Computed values

1. CsMnBrCl3 [R3]: r²SCAN+U+rVV10 total magnetic moment per atom 0.67 Bohr magnetons per atom
2. tetragonal MnZrV2O8 (manganese zirconium vanadium oxide) [I-4]: r²SCAN+U formation energy from the elements -2.69 eV/atom